Calculations on a free-standing (110) slab of tetragonal (P42/nmc) ZrO₂ with 7 cation layers (indexed on a 3.6 × 3.6 × 5.2 Å cell, bare) with r²SCAN+rVV10 (remark: the same calculation in HSE06 missed its lab check; it may have no barrier to the lower form; only metastable; the k-mesh can miss a band edge) yield an ionisation energy (from the bulk band edge, mean of both faces) of 8.11 eV.

Calculations on a free-standing (210)-cut slab of Pbca TiO₂ (brookite) containing 4 layers of metal atoms (indexed on a 9.2 × 5.4 × 5.1 Å cell, bare) with one-shot HSE06 on r²SCAN+rVV10 orbitals and geometries (remark: not checked against measurements; the k-mesh can miss a band edge) yield an ionisation energy (mean of both faces) of 8.25 eV.

With r²SCAN+rVV10, we obtain for a Pca2_1 HfO₂ (010) slab in vacuum (3 cation layers) (polar axis c, bare) (remark: the same calculation in HSE06 missed its lab check; it may have no barrier to the lower form; only metastable; the k-mesh can miss a band edge) an ionisation energy (from the bulk band edge, face with the higher vacuum level) of 8.13 eV and an ionisation energy (from the bulk band edge, face with the lower vacuum level) of 7.91 eV.

With HSE06 on r²SCAN+rVV10 geometries, we obtain for a free-standing Hf₀.₅Zr₀.₅O₂ slab (parent phase: non-polar orthorhombic Pbcn, orientation: (011), cation layers: 3) (indexed on a 4.9 × 5.7 × 5.2 Å cell, Hf and Zr in alternate planes, bare) (remark: this method missed its lab check; it may have no barrier to the lower form; only metastable; the k-mesh can miss a band edge) an ionisation energy (from the bulk band edge, face with the higher vacuum level) of 7.87 eV and an ionisation energy (from the bulk band edge, face with the lower vacuum level) of 7.42 eV.